Compound  Symmetry  System  Functional  Remark  Result  expt.
Mg1 Pb1 Se1 Te1  R3m, No. 160  aluminum-for-lead substitution, 1 in 7  DFT-PBEsol  -  theoretical widest gap near the Fermi level 0.380 eV; theoretical gap between filled and empty levels 0.000 eV  -
ordered Ba<sub>0.5</sub>Sr<sub>0.5</sub>Hf<sub>0.5</sub>Ti<sub>0.5</sub>O<sub>3</sub>  F-43m, No. 216  lanthanum-for-barium substitution, 1 in 4  DFT (r2SCAN)  doubtful  net spin moment of the cell 0.234 μB; largest spin moment on one atom 0.036 μB  -
ordered AgAl<sub>0.75</sub>Ga<sub>0.25</sub>SeTe  C2, No. 5  -  DFT (r2SCAN)  doubtful: it includes the strain energy of another functional's geometry  energy of mixing from AgAlSeTe and AgGaSeTe in the I212121 structure 0.526 meV/atom  -
ordered Na<sub>0.75</sub>Li<sub>0.25</sub>I (10-10)  R-3m, No. 166  5.2 Å film  WC  -  ionization potential 5.56 eV  -
HfZrO4  I41/a  (110) surface, 5.4 Å film  DFT-PBEsol  -  electron affinity 2.44 eV  -
MoSi2-type FeAl2  I4/mmm  Sn substituting for Al, 1 in 18  DFT-PBE  doubtful: it includes the strain energy of another functional's geometry  substitution energy 1.84 eV  -
2H-TaS<sub>2</sub>  P6<sub>3</sub>/mmc, No. 194  atomically thin sheet, 2 layers  DFT (r2SCAN)  -  density of states within about 0.2 eV of the Fermi level 0.717 states/eV per atom  -
N1 Re2 (10-10)  P6<sub>3</sub>/mmc, No. 194  5.0 Å film  revPBE  -  work function 4.62 eV  -
RbCeOSe  Pmm2  As substituting for Se, under +1.2% of biaxial strain in the (001) plane (on the ordered crystal's own axes), 12.5% As  DFT-PBEsol  -  lattice constant a 4.001 Å; lattice constant b 5.483 Å; lattice constant c 5.599 Å; mean distance from the doped site to its 2 nearest neighbours 2.832 Å; change in volume per atom 0.209 %  -
ordered Cd<sub>0.6</sub>Zn<sub>0.2</sub>Hg<sub>0.2</sub>Se<sub>0.2</sub>Te<sub>0.8</sub>  C222, No. 21  -  DFT (r2SCAN)  -  density 6.082 g/cm³; mean distance to the nearest neighbour 2.703 Å; lattice constant a 6.399 Å; lattice constant b 31.81 Å; lattice constant c 6.399 Å; mean distance from Hg to its 4 nearest neighbours 2.839 Å  -
antifluorite Li2Se  Fm-3m  (111) surface, 3.4 Å film  PBEsol+D3(BJ)  -  surface energy 0.67 J/m2  -
Al1 In2 P3 (010)  Imm2, No. 44  12.2 Å film  PBE+D3(BJ)  -  theoretical smallest direct gap 1.682 eV  -
Ir1 O2 (100)  P4<sub>2</sub>/mnm, No. 136  4.5 Å film  DFT-PBE  -  density of states within about 0.2 eV of the Fermi level 0.944 states/eV per atom  -
Cu3 In2 O6 Sc1 (010)  C2/m, No. 12  9.8 Å film  hybrid DFT (HSE06)  -  ionization potential 4.90 eV  -
ordered PbS<sub>0.5</sub>Se<sub>0.5</sub>  -  atomically thin sheet  rSCAN  doubtful  electron affinity 2.82 eV  -
LiGaO2  Pna21  (010) surface, 9.6 Å film  SCAN  -  theoretical smallest direct gap 3.261 eV  bulk LiGaO2 (orthorhombic, Pna21): band gap = 5.6 eV